Computed values

When a surface O atom (bonded to 2 Hf, and to Co of the adsorbate; level with the adsorbate-free surface's top heavy atom) beside the adsorbed product of the step CCTBA → CO* + C11H10Co2O5* (CCTBA dissociates at its Co-C bond) on clean (-111)-oriented monoclinic HfO₂ surface (adsorbed at a surface density of 0.76 × 10¹⁴ per cm²) is calculated with HSE06 ΔSCF on r2SCAN+rVV10 geometries (remark: its lab check passed, but had no case like this; the product may have lower forms), the O 1s BE (vs. E_vac of the adsorbate-free surface, one-point calibration to experiment) is 534.72 eV and the E_B(O 1s) − E_B(substrate O 1s) is -0.77 eV.
We ran HSE06 ΔSCF on r2SCAN+rVV10 geometries on a surface O atom (bonded to H and Si, and to Y of the adsorbate; donating an H bond to O; 0.1 Å above the adsorbate-free surface's top heavy atom) beside intact adsorbed Y(EtCp)3 on low-cristobalite SiO₂ (101) facet terminated by single silanols at 4.9/nm² (adsorbed at a surface density of 0.61 × 10¹⁴ per cm²) (remark: its lab check passed, but had no case like this) and found that its O 1s BE (vs. E_vac of the adsorbate-free surface, one-point calibration to experiment) is 538.59 eV and its E_B(O 1s) − E_B(substrate O 1s) is 0.64 eV.